First-principles data

r2SCAN ΔSCF on r2SCAN+rVV10 geometries run on OH-terminated anatase TiO2(001) (4.7 terminal OH nm⁻²), surface Ti atom (bonded to 4 O, and to O of the adsorbate; 1.5 Å below the adsorbate-free surface's top heavy atom) beside reacted acetone (turned into C3H7O2 (with OH from the slab, on Ti)), surface concentration Γ = 0.78 nm⁻² (remark: the real surface's full reconstruction is left out; its calibration, in a metal, may not carry over; other products may be lower; less sure for a transition metal in a compound) finished: Ti 2p3/2 binding energy (referenced to the vacuum level of the adsorbate-free surface, calibrated to one measured line) = 463.12 eV